First-principles data

At the DFT-PBEsol level, a neutral Hf vacancy in Y2HfN3 (I4/mmm) (30-atom cell) shows a density of states within about 0.4 eV of the Fermi level of 0.103 states/eV per atom.
At the DFT-PBEsol level, Ru_Al in FeAl (Pm-3m) (1-in-16 replacement) shows a density of states within about 0.4 eV of the Fermi level of 1.148 states/eV per atom, a spin polarisation near the Fermi level of -43.67 % and a largest spin moment on one atom of 0.774 μB.
According to DFT-PBEsol, Si substituting for Ni in Ni3In (Pm-3m) (1 in 24) has a density of states within about 0.4 eV of the Fermi level of 1.090 states/eV per atom and a largest spin moment on one atom of 0.001 μB.
According to DFT-HSE06, Al_Ge (next to 6 Fe and 3 Ta) in TaFeGe (P-62m) (11.1% Al doping) (remark: doubtful: the cells may be in different spin or electronic states, so their differences needn't come from the stated change) has a density of states within about 0.4 eV of the Fermi level of 0.503 states/eV per atom and a net spin moment of the cell of 19.62 μB.
At the DFT-PBEsol level, Zr substituting for Ta in Ta2Au (Fmmm) (5.56% Zr) shows a density of states within about 0.4 eV of the Fermi level of 0.669 states/eV per atom.
According to optB88-vdW, NbCoSi (P-62m) has a density of states within about 0.4 eV of the Fermi level of 0.872 states/eV per atom.
At the DFT-HSE06 level, Ag_Sc (15-fold site) in Sc5Ge3 (P63/mcm) (1-in-20 replacement) shows a density of states within about 0.4 eV of the Fermi level of 0.404 states/eV per atom.
According to BEEF-vdW, Pd substituting for Co in HfCoSi (Pnma) (1 in 8) has a density of states within about 0.4 eV of the Fermi level of 0.716 states/eV per atom.
At the BEEF-vdW level, Ga_Au (next to 2 Au and 10 Cu) in Au3Cu13 (Amm2) (1-in-6 replacement) shows a density of states within about 0.4 eV of the Fermi level of 0.283 states/eV per atom.
At the DFT-PBEsol level, ordered BaMg2In0.5Ga1.5 (P-4m2) shows a density of states within about 0.4 eV of the Fermi level of 0.647 states/eV per atom.
According to optB86b-vdW, ordered Hf0.5Zr0.5SnSe4 (P-1) has a density of states within about 0.4 eV of the Fermi level of 0.312 states/eV per atom.
At the OFR2 level, a neutral Ta vacancy in TaFe4Zn (F-43m) (24-atom cell) shows a density of states within about 0.4 eV of the Fermi level of 0.749 states/eV per atom, a spin polarisation near the Fermi level of -13.18 %, a net spin moment of the cell of 28.42 μB and a largest spin moment on one atom of 1.986 μB.